First-principles data

We ran DFT-r2SCAN on AlAu4Ti [Cmmm] and found that its wavelength of the reflectance dip is 480 nm and its reflectivity at the dip is 46 %.

When Ag4Mg4Sr3 [Immm] is calculated with DFT-r2SCAN, the wavelength of the reflectance dip is 460 nm and the reflectivity at the dip is 66 %.

When Ga2CuCa8 [C2/m] is calculated with DFT-r2SCAN, the wavelength of the reflectance dip is 570 nm and the reflectivity at the dip is 52 %.

We ran DFT-r2SCAN on Ag2CuSc [I-4m2] and found that its wavelength of the reflectance dip is 490 nm and its reflectivity at the dip is 39 %.

We ran r2SCAN+rVV10 on Sc2ZnTe4 [Fd-3m] and found that its wavelength of the reflectance dip is 400 nm and its reflectivity at the dip is 28 %.

When InRh2Sc [Fm-3m] is calculated with DFT-r2SCAN, the wavelength of the reflectance dip is 560 nm and the reflectivity at the dip is 37 %.

When CuCa2SrBa [P4/mmm] is calculated with DFT-r2SCAN, the wavelength of the reflectance dip is 420 nm and the reflectivity at the dip is 36 %.

We ran DFT-r2SCAN on Sc3CSb [Cmmm] and found that its wavelength of the reflectance dip is 520 nm and its reflectivity at the dip is 36 %.